Computed values

LAK on r2SCAN geometries gives an O atom (bonded to 3 In and 1 Zn; 2.80 Å from the defect) at an O vacancy holding two H (charge 0; as two H on metals; the missing O was bonded to 2 In, 1 Ga and 1 Zn; nearest metals Zn at 1.7 Å, Ga at 2.0 Å, In at 2.8 Å, In at 2.8 Å and In at 3.2 Å) in amorphous In-Ga-Zn oxide (In:Ga:Zn = 3:2:1) (remark: such values missed their lab check; a learned potential made the glass; includes a lasting rearrangement of the glass; the sign means little, as η is near 1) a nuclear quadrupole coupling constant C_Q of ¹⁷O of 1.80 MHz. LAK on r2SCAN geometries gives an O atom (bonded to 3 Ga; 2.95 Å from the defect) at interstitial H (charge +1; as a hydroxyl; nearest metals Ga at 2.4 Å, Ga at 2.5 Å, Ga at 2.9 Å, Ga at 3.0 Å and Ga at 3.0 Å) in amorphous gallium zinc oxide with an atomic Ga:Zn ratio of 5:1 (remark: such values missed their lab check; a learned potential made the glass) a nuclear quadrupole coupling constant C_Q of ¹⁷O of 5.14 MHz. LAK on r2SCAN geometries gives an O atom (bonded to 4 In; 3.57 Å from the defect) at an O vacancy (charge +2; the missing O was bonded to 4 In; nearest metals In at 2.0 Å, In at 2.5 Å, In at 2.9 Å, In at 3.0 Å and Zn at 3.2 Å) in amorphous indium zinc oxide with an atomic In:Zn ratio of 5:1 (remark: such values missed their lab check; a learned potential made the glass; includes a lasting rearrangement of the glass) a nuclear quadrupole coupling constant C_Q of ¹⁷O of 1.05 MHz. HSE06 on r2SCAN geometries predicts that an O atom (bonded to 2 Ga and 1 Zn at 1.82 to 1.93 Å) in amorphous gallium zinc oxide with an atomic Ga:Zn ratio of 2:1 (defect-free, quenched sample 5) (remark: such values missed their lab check; a learned potential made the glass) has a nuclear quadrupole coupling constant C_Q of ¹⁷O of 5.37 MHz. LAK on r2SCAN geometries gives an O atom (bonded to 3 In and 1 Ga; 3.88 Å from the defect) at interstitial H (charge -1; as a hydroxyl; nearest metals Ga at 2.4 Å, Ga at 2.6 Å, In at 2.7 Å, Ga at 2.9 Å and In at 2.9 Å) in amorphous In-Ga oxide (In:Ga = 1:2) (remark: such values missed their lab check; a learned potential made the glass; metals trap two of the electrons, and in HSE06 such forms are almost never as stable as charge +1; includes a lasting rearrangement of the glass) a nuclear quadrupole coupling constant C_Q of ¹⁷O of -1.94 MHz. r2SCAN predicts that an O atom (bonded to 2 In and 2 Ga; 2.69 Å from the defect) at an O vacancy holding one H (charge +1; as H on metal; the missing O was bonded to 1 In and 2 Ga; nearest metals In at 1.6 Å, Ga at 1.9 Å, Ga at 3.2 Å, In at 3.2 Å and Ga at 3.3 Å) in amorphous In-Ga oxide (In:Ga = 2:1) (remark: such values missed their lab check; a learned potential made the glass; includes a lasting rearrangement of the glass) has a nuclear quadrupole coupling constant C_Q of ¹⁷O of 1.35 MHz and an asymmetry η<sub>Q</sub> of the quadrupole coupling tensor of 0.48.